Calculations on FeSi (Pm-3m) (+2% biaxial strain in the (111) plane) with WC yield a mean density of states in a window of roughly ±0.2 eV centred on E_F of 0.328 states/eV per atom, an energy relative to the unstrained structure of 9.594 meV/atom and a half-trace of the in-plane stress tensor (compression negative) of 7.686 GPa. Calculations on InNi6Sb (P-6m2, no. 187) with DFT-LDA yield a mean density of states in a window of roughly ±0.2 eV centred on E_F of 0.626 states/eV per atom. With GGA-PBEsol, we obtain for Sn2Zn4AuCuLa2 (Amm2, no. 38) a polycrystalline transverse sound velocity of 1.997 km/s and an elastic Debye temperature θ_D of 242.6 K. With DFT-LDA, we obtain for SnHfPb2O6 (R3, no. 146) a computed smallest direct gap of 3.275 eV.